According to r2SCAN meta-GGA, BeGa2O4 (Pnma) has a bulk modulus B of 220 GPa.
According to r2SCAN meta-GGA, ScCo2B2 (Fddd) has an average volume per atom of 11.0 Å3/atom.
At the r2SCAN with the gap of HSE06, with independent particles level, SnIF (P4/nmm) (gap: HSE06, wavelength: 248, period: 100, width: 30, height: 150) shows a film n at 248 nm of 3.09 and a k_film(248 nm) of 1.89.
According to r2SCAN+rVV10, Ba7(O2)8 (I4/mmm) has a bulk modulus B of 65 GPa.
According to r2SCAN meta-GGA, Mo4O7F (P1) has a maximum local magnetic moment of 0.41 μ_B, a magnetization of 0.00 T, an abs(P(E_F)) of 0.00 % and a min(E_non-FM) − E_FM of -6 meV per magnetic atom.
According to DFT (PBEsol), Ti9Ge7 (P312) has a bulk modulus B of 132 GPa.
At the r2SCAN meta-GGA level, V3B7 (P6/m) shows an average volume per atom of 8.0 Å3/atom.
At the r2SCAN, from the Fermi surface level, ReGe2 (C2/m) shows a directionally averaged Drude plasma energy of 1.81 eV.